The (100) surface of MgIrP in #62 (9.5 Å thin film) was studied in DFT-LDA, where its mean density of states in a window of roughly ±0.2 eV centred on E_F equals 0.402 states/eV per atom.
The (001) surface of CaNbO3 in Pnma (8.2 Å film) was studied in mBEEF, where its mean density of states in a window of roughly ±0.2 eV centred on E_F equals 0.358 states/eV per atom.
The (100) surface of SrNbIr in P4/nmm (11.3 Å film) was studied in DFT-LDA, where its mean density of states in a window of roughly ±0.2 eV centred on E_F equals 1.062 states/eV per atom.
Within HSE06 hybrid DFT, the (100) surface of MgZr3N4 in #139 (6.8 Å thin film) is found to have a mean density of states in a window of roughly ±0.2 eV centred on E_F of 0.130 states/eV per atom.